{"compound": "H⁺ dissociation from aqueous [MoO2(O2)(OH)]⁻ to form [MoO3(O2)]²⁻", "system": "ligand, in any protonation state: peroxide", "method": "DLPNO-CCSD(T)/CBS//B3LYP-D4 plus ωB97M-V/SMD solvation with no outer waters and a literature proton hydration energy", "remark": "the same calculation in ωB97M-V/SMD missed its lab check; the method's mean absolute error on like measurements is 4.4 log units", "pKa at 25 °C": 13.0}
{"compound": "a-InGaZnO (In:Ga:Zn = 2:1:2)", "system": "H atom (neighbours Ga at 1.69 Å (which has 4 O), In at 1.94 Å (6 O); nearest O at 2.27 and 2.54 Å) at interstitial H (charge -1; as H on metal; nearest metals Ga at 1.7 Å, In at 1.9 Å, In at 3.0 Å, Ga at 3.0 Å and In at 3.2 Å)", "method": "LAK on r²SCAN geometries", "remark": "such values missed their lab check, which had only other elements; a learned potential made the glass; usually not the lowest form at this charge", "quadrupole coupling C_Q of ²H [MHz]": 0.052, "field-gradient asymmetry η": 0.58}
{"compound": "loss of one H atom from adsorbed CH3CO to the Ir(211) surface, leaving CH2CO* and H*", "method": "harmonic transition-state theory on rev-vdW-DF2", "remark": "this method missed its lab check on barriers", "log10 of the forward rate constant in s⁻¹ (200 °C)": 3.5, "log10 of the forward rate constant in s⁻¹ (300 °C)": 5.1, "log10 of the forward rate constant in s⁻¹ (400 °C)": 6.2, "log10 of the backward rate constant in s⁻¹ (300 °C, per site at unit coverages)": 4.1}
{"compound": "gaseous SnCl", "system": "name: tin monochloride", "method": "ωB97M-V//ωB97X-D3(BJ)", "Sn 5p share of the orbital emptied by vertical ionization [%]": 88, "Cl 3p share of the orbital emptied by vertical ionization [%]": 8, "share of the orbital emptied by vertical ionization that lies outside the free atoms' occupied shells [%]": 4, "root-mean-square radius of the orbital emptied by vertical ionization [Å]": 1.9}
{"compound": "(110) facet of CoAl, Al/Co-terminated, with adsorbed C2H5", "system": "supercell area of 0.91 nm²", "method": "optB88-vdW//rev-vdW-DF2", "remark": "not checked against measurements", "mean formation energy per adsorbate (1.1 per nm², against CH4(g) and H2(g)) [eV]": 1.01, "mean formation energy per adsorbate (2.2 per nm², against CH4(g) and H2(g)) [eV]": 1.00, "mean formation energy per adsorbate (3.3 per nm², against CH4(g) and H2(g)) [eV]": 1.03, "mean formation energy per adsorbate (4.4 per nm², against CH4(g) and H2(g)) [eV]": 1.03, "mean formation energy per adsorbate (5.5 per nm², against CH4(g) and H2(g)) [eV]": 1.15, "mean formation energy per adsorbate (6.6 per nm², against CH4(g) and H2(g)) [eV]": 1.23}
{"compound": "reaction ScCp2Cl* → ScCp2* + Cl* on Al/Sc-terminated Al3Sc(111)", "method": "optB88-vdW//rev-vdW-DF2", "remark": "the same calculation in rev-vdW-DF2 missed its lab check", "activation barrier from the adsorbed reactant [eV]": 0.29, "energy of the transition state relative to the gas-phase reactant [eV]": -1.22}
{"compound": "cubic indium oxide", "system": "Fe replacing In (Fe_In), S6-symmetric In site, charge +2, 3 unpaired electrons, no free-carrier scattering, 1e20 defects/cm³", "method": "r²SCAN + T-matrix and Boltzmann transport", "remark": "this method missed its lab check on dopants that give free carriers; the defect's scattering is probably a little low; leaves out scattering by the defect's spin or reorientation; the change in the bonds probably reaches beyond the atoms calculated", "lattice thermal conductivity at 300 K (free paths limited by boundaries to 20 nm) [W/(m K)]": 3.44, "lattice thermal conductivity at 300 K (free paths limited by boundaries to 100 nm) [W/(m K)]": 5.66, "lattice thermal conductivity at 300 K (free paths limited by boundaries to 1000 nm) [W/(m K)]": 9.55}
{"compound": "SiH(CH3)3 adsorbed on Ru(0001) with an Si precoverage of 11.8 nm⁻²", "system": "supercell area of 1.02 nm²", "method": "rev-vdW-DF2", "remark": "the surface itself rearranges; the layer rearranges into a lower form than its reference", "net Bader charge on the adsorbate [e]": 0.00, "work function change on adsorption [eV]": -0.51, "highest harmonic wavenumber of the adsorbate [cm-1]": 3015}
{"compound": "reduced-density amorphous InGaZnO4 (ρ = 5.24 g cm⁻³)", "system": "O atom (bonded to 1 In and 2 Ga; 3.00 Å from the defect) at an O vacancy (charge 0; the missing O was bonded to 2 Ga and 1 Zn; nearest metals Ga at 1.6 Å, Ga at 1.7 Å, Zn at 2.6 Å, Ga at 3.3 Å and Zn at 3.5 Å)", "method": "HSE06 on r²SCAN geometries", "remark": "such values missed their lab check; a learned potential made the glass", "quadrupole coupling C_Q of ¹⁷O [MHz]": 5.83}
{"compound": "am-Al2O3 with a surface OH concentration of 7.2 per nm²", "system": "C atom (bonded to 3 H and C; one of 3 alike) of intact adsorbed tBuNH2, surface concentration Γ = 0.90 nm⁻²", "method": "r²SCAN ΔSCF on r²SCAN+rVV10 geometries", "remark": "one small patch, and a learned potential made the glass; the surface is metastable, as it has a lower form", "core-level C 1s binding energy (from the vacuum level of the adsorbate-free surface, calibrated to one measured line) [eV]": 290.58}
{"compound": "SiH3(NMe2) adsorbed on Si(100)-(2×1), with one OH and one H on each dimer, and every OH on the same side of the row", "system": "associative (non-dissociative) adsorption at 0.85 nm⁻²", "method": "RPA@PBEsol//r²SCAN+rVV10", "remark": "not checked against measurements", "adsorption energy (negative if bound) [eV]": -0.47}
{"compound": "gaseous [RhCl(CO)2]2", "method": "ωB97M-V//PBE0-D3(BJ)", "ground-state spin multiplicity": 1}
{"compound": "a-InGaZnO (In:Ga:Zn = 1:2:1)", "system": "Ga atom (bonded to 5 O at 1.88 to 2.08 Å), no defects, quench #4", "method": "LAK on r²SCAN geometries", "remark": "such values missed their lab check; a learned potential made the glass", "quadrupole coupling C_Q of ⁷¹Ga [MHz]": 10.7}
{"compound": "gaseous TiCl4", "method": "PBE0-D3(BJ)", "Ti-Cl distance (centre to ligand) [Å]": 2.163, "intrinsic atomic orbital charge on the central Ti [e]": 1.18, "Bader charge on the central Ti [e]": 2.06}
{"compound": "F on O's site in a stack of amorphous Ta2O5 between TiN(001) electrodes with 5.2 more O per nm²", "system": "2.0 Å from the electrode's outer plane at interface 1, at a site bonded to 1 Ta + 1 Ti, 8.6×10¹³ per cm²", "method": "LAK", "remark": "one site in one model; not checked against measurements", "formation energy at the electrode's Fermi level (against F2 molecules and O2 molecules) [eV]": -0.51}
{"compound": "the aqueous cleavage of the Ge-H bond of GeH(SiH3)F-H (a cluster model of SiGe) by water", "system": "3 further explicit waters, in pure water, associative path", "method": "ωB97M-V/C-PCM//B3LYP-D4", "remark": "this method missed its lab check", "Gibbs energy of the reactant complex relative to the separated reactants (25 °C) [kJ/mol]": 17.2, "Gibbs energy of the intermediate relative to the separated reactants (adduct, 25 °C) [kJ/mol]": 15.8, "Gibbs energy of the second transition state relative to the separated reactants (Ge-H breaks and 4 H transfers, 25 °C) [kJ/mol]": 142.4, "Gibbs energy of the product complex relative to the separated reactants (25 °C) [kJ/mol]": 4.6}
{"compound": "c-boron arsenide", "system": "O replacing As (O_As), defect charge -1, 2S = 2, O in a relaxed off-centre position, n_def = 1×10²⁰ cm⁻³, phonon-carrier scattering not included", "method": "HSE06 (partly with r²SCAN force constants) + T-matrix and Boltzmann transport", "remark": "the same calculation in r2SCAN missed its lab check on dopants that give free carriers; leaves out scattering by the defect's spin or reorientation; from a small supercell, whose images affect the defect strongly", "lattice thermal conductivity at 300 K (free paths limited by boundaries to 20 nm) [W/(m K)]": 16.8, "lattice thermal conductivity at 300 K (free paths limited by boundaries to 100 nm) [W/(m K)]": 37.7, "lattice thermal conductivity at 300 K (free paths limited by boundaries to 1000 nm) [W/(m K)]": 64.8}
{"compound": "anatase (titanium dioxide)", "system": "Fe replacing Ti (Fe_Ti), charge +2, spin 2, about Cs symmetry, nucleus: O with 1 Fe at 1.84 Å and 2 Ti at 1.98 Å, 1.84 Å from the atom with the most spin", "method": "HSE", "remark": "a lower, rearranged state exists", "isotropic ¹⁷O hyperfine coupling a [MHz]": -2.76, "axial ¹⁷O hyperfine coupling b (A∥ = a + 2b) [MHz]": -4.90, "quadrupole coupling eQVzz/h of ¹⁷O [MHz]": -5.20, "field-gradient asymmetry η": 0.55, "net spin on the atom (in its Voronoi cell) [electrons]": 0.010, "net s spin on the atom (in its PAW sphere) [electrons]": 0.001}
{"compound": "H3PO4-mediated Si–N bond cleavage in the Si(NH2)2(OH)-NHSiH3 cluster model of SiN_x in water", "system": "extra explicit waters: 3, etchant: 1 M, mechanism: associative", "method": "ωB97M-V/SMD//B3LYP-D4", "remark": "this method missed its lab check; the change with temperature is unreliable; probably overstates the barrier, as another protonated group would leave first; ωB97M-V's Si-N barriers are far below those from measured etch rates", "Gibbs energy barrier at 80 °C (largest rise from the reactants or any minimum reached first, even off the path) [kJ/mol]": 57.0, "log10 of the Eyring rate per bond in s⁻¹ (80 °C, 1 mol/L of etchant)": 4.4, "Gibbs energy barrier at 160 °C (largest rise from the reactants or any minimum reached first, even off the path) [kJ/mol]": 59.0, "log10 of the Eyring rate per bond in s⁻¹ (160 °C, 1 mol/L of etchant)": 5.8}
{"compound": "amorphous oxide of In and Zn in the atomic ratio 1:3", "system": "O atom (bonded to 2 In and 2 Zn; 3.45 Å from the defect) at interstitial H (charge -1; as a hydroxyl; nearest metals Zn at 2.2 Å, In at 2.4 Å, Zn at 2.5 Å, In at 2.6 Å and Zn at 2.6 Å)", "method": "r²SCAN", "remark": "not checked against measurements; a learned potential made the glass; it may ionize in a larger cell; metals trap two of the electrons, and in HSE06 such forms are almost never as stable as charge +1; includes a lasting rearrangement of the glass; without the cell's charged background, about 0.2 eV higher per unit of positive charge; with the core hole its sign may differ", "initial-state O 1s binding-energy shift (relative to its element's mean in the defect-free film) [eV]": -0.47, "initial-state O 1s binding-energy shift (relative to the same atom without the defect) [eV]": -0.43}
{"compound": "ZrGeSb", "space_group": "P4/nmm", "method": "r²SCAN", "lattice constant a [Å]": 3.823, "lattice constant c [Å]": 8.701}
{"compound": "3C-silicon carbide", "system": "S replacing C (S_C), q = +2, defect density 1×10²⁰ cm⁻³, without phonon-carrier scattering", "method": "HSE06 (partly with r²SCAN force constants) + T-matrix and Boltzmann transport", "remark": "the same calculation in r2SCAN missed its lab check on dopants that give free carriers; the defect's scattering is probably a little low; may not be converged in the phonon mesh", "lattice thermal conductivity at 200 K [W/(m K)]": 534, "lattice thermal conductivity at 400 K [W/(m K)]": 243, "lattice thermal conductivity at 600 K [W/(m K)]": 163}
{"compound": "Chevrel phase LiMo6Se8", "space_group": "R-3", "system": "r2SCAN structure", "method": "LAK", "product ρλ of resistivity and mean free path (constant mean free path, along a) [×10⁻¹⁶ Ω m²]": 44.6, "product ρλ of resistivity and mean free path (constant mean free path, along c) [×10⁻¹⁶ Ω m²]": 45.2, "product ρλ of resistivity and mean free path (constant mean free path, from the conductivity's mean over directions) [×10⁻¹⁶ Ω m²]": 44.8}
{"compound": "3-cation-layer free-standing (0001) slab of hexagonal wurtzite AlN (P63mc)", "system": "2×2 slab, F⁻ on the positive side and H⁺ on the negative side, each at a coverage of 3 per 33 Å²", "method": "r²SCAN+rVV10", "remark": "not checked against measurements", "polar displacement in the film's middle as a share of the bulk's (along the bulk's direction) [%]": 104, "polar displacement of the cations relative to the anions in the film's middle (in-plane magnitude) [Å]": 0.004, "polar displacement of the cations relative to the anions in the film's middle (toward the positive face) [Å]": 0.609}